Simulation summary

LiCaBi (P4/nmm) by r²SCAN -> crystallographic density Dx 5.36 g/cc, energy above the convex hull of competing phases 21 meV/atom, E_coh 2.93 eV per atom
AuTlP (C2/m) by r2SCAN+rVV10 -> V/N 23 A^3/atom
manganese(II) carbodiimide (F222) by r²SCAN -> maximum magnetic moment on an individual atom 3.91 Bohr magnetons, μ0M 0.00 T, energy by which FM order is favored over the best competing order -147.8 meV per magnetic atom
Sr3CaO4 (Cmmm) by r2SCAN+rVV10 -> V/N 16 A^3/atom